Computed values

We ran r²SCAN+rVV10//rev-vdW-DF2 on the dissociative step H2* → 2 H* on the Rh(211) slab precovered to 2.2 MeCp nm⁻² (lateral cell area: 1.78 nm²) (remark: the same calculation in rev-vdW-DF2 missed its lab check on clean surfaces' barriers; an adsorbed state may be short-lived; it may split as it lands; no saddle, as the path falls straight to the products; the slab's lower magnetic state isn't used) and found that its proposed-path barrier height above the adsorbed initial state is 0.02 eV.
We ran optB88-vdW//rev-vdW-DF2 on the reaction AlH3(N(CH3)3)* → AlH3* + N(CH3)3* on Al/Rh-terminated RhAl(110) precovered with 3.0 PF3 per nm² (lateral cell area: 1.01 nm²) (remark: the same calculation in rev-vdW-DF2 missed its lab check on clean surfaces' barriers; no saddle, and the path may rise further) and found that its proposed-path barrier height above the adsorbed initial state is 1.32 eV and its peak energy of the proposed reaction pathway with respect to the gaseous reactant is -1.63 eV.